Computed values

## antifluorite Rb2S, at 2 GPa
GGA-PBEsol results
mean electron effective mass: 0.33 electron masses

## TaSiC2 (space group P-6m2, No. 187)
GGA-PBEsol results
formation energy: 0.3 eV per atom